r²SCAN predicts that tetragonal AlInPSb (P-4m2) has an electron effective mass of 0.10 m0.
PBEsol gives rhombohedral Ga2Sc3Y3N8 (R3m) an electron effective mass of 0.30 m0.
MS-B86bl predicts that LiAlO2 (P63/mmc) has an electron effective mass of 0.47 m0.
HSE06 predicts that rhombohedral TaLi7O6 (R3) (+3% shear deformation between [11-20] and [1-100]) (remark: doubtful) has an electron effective mass of 2.55 m0.
r2SCAN+rVV10 gives tetragonal CS2 (P42/mnm) (+2.25% (001) biaxial strain) (remark: doubtful) an electron effective mass of 1.43 m0.
r²SCAN predicts that orthorhombic Zn3HgBeS5 (Imm2) has an electron effective mass of 0.24 m0.
GLLB-SC gives rhombohedral CdCN2 (R-3m) (-0.8% (0001) biaxial strain) (remark: doubtful) an electron effective mass of 0.73 m0.
HSE06+D3 predicts that 1T-SnSe2 (P-3m1) (+1.5% biaxial strain in the (10-10) plane, other dimensions held) has an electron effective mass of 0.38 m0. In experiments on SnSe2 (P-3m1), the electron mass is 0.4 m_e (single crystal, effective mass, n-type, uncertainty 0.2).
r²SCAN gives orthorhombic PdCs2Te2 (Immm) an electron effective mass of 0.65 m0.
HSEsol gives trigonal ScBN2 (P3m1) an electron effective mass of 0.95 m0.
AM05 predicts that trigonal AlAgBaF6 (P312) (under 3 GPa) has an electron effective mass of 0.61 m0.
LDA gives open-framework Si (Si24) (Cmcm) (+0.8% uniaxial strain along [001]) (remark: doubtful: the result may have an error that comes from the set-up or the analysis) an electron effective mass of 0.28 m0. In the lab, unstrained Si (phase not stated) shows an electron mass of 0.19 m_e (light electrons (smaller of two masses)).